First-principles data

revTPSS gives orthorhombic CdMgO4Zn2 in Amm2, no. 38 a volume per atom of 13.7 Å³ per atom.
DFT-PBEsol predicts that the (11-20) face of O3-NaO2Rh (d_slab = 4.7 Å) has a mean NN distance of 2.061 Å, a slab thickness between the outermost nuclei of 3.544 Å and a minimum distance between any two atoms of 1.938 Å.